amorphous Ga-Zn oxide (Ga:Zn = 1:1), Zn atom (bonded to 4 O at 1.94 to 2.11 Å), defect-free, quenched sample 6 by LAK on r²SCAN geometries (remark: such values missed their lab check; a learned potential made the glass; the sign means little, as η is near 1) → quadrupole coupling C_Q of ⁶⁷Zn -21.1 MHz
aqueous dissociation ([Bi(C₂H₇O₇P₂)(H₂O)₇]^2+ = [Bi(C₂H₆O₇P₂)(H₂O)₆]^+ + H₂O + H^+), ligand, in any protonation state: 1-hydroxyethane-1,1-diphosphonate by PBE0-D3(BJ)/SMD//B3LYP-D4 with no outer waters and a literature proton hydration energy (remark: the same calculation in ωB97M-V/SMD missed its lab check; the method's mean absolute error on like measurements is 4.1 log units) → pKa at 25 °C -2.4
wurtzite Al₀.₆₇Sc₀.₃₃N(0001) thin-film capacitor with its top and bottom Mo(110) electrodes shorted together, 8 cation planes thick, ordered alloy with zigzag chains of the rarer cation, bcc Mo strained to fit the film, abrupt single-domain model, with Al in place of the metal of the electrode's first plane at its top interface, polarized away from the top interface by r²SCAN+rVV10 (remark: not checked against measurements; an electrode reconstructed) → out-of-plane electric field in the film (negative if it opposes the polarization) 4.2 MV/cm
monoclinic HfO2 [P21/c], Lu on Hf's site next to Ta on Hf's site, charge 0, atom: Lu with 7 O at 2.14 to 2.31 Å, part of the defect by HSE06 ΔSCF on r²SCAN geometries (remark: such values missed their lab check, which had only other elements) → core-level Lu 4d binding-energy shift (relative to Lu on Hf's site at charge -1) 0.30 eV